Simulation summary

| Formula | Functional | Remark | Single-path hop rate of a step-attached adatom along the step foot at 250 °C [s⁻¹] | Single-path hop rate of a step-attached adatom along the step foot at 400 °C [s⁻¹] |
|---|---|---|---|---|
| isolated Fe atom adsorbed at the B-type ledge of Hf(0001) (triangular microfacet geometry) | transition-state theory on RPBE with PBEsol's prefactor | the same calculation in r2SCAN+rVV10 missed its lab check on barriers; the adatom is metastable, as it's lower once it enters or rearranges the surface; functionals disagree on its spin; only a scale, as the barrier is under 3 kT | 3.5e+11 | 5.7e+11 |